DFT results

We ran r²SCAN on YHf2N2 [R-3m] and found that its intrinsic resistivity at 300 K is 39 uOhm cm.
We ran r²SCAN on Ti3W2NiCu3 [I4mm] and found that its intrinsic resistivity at 300 K is 22 uOhm cm.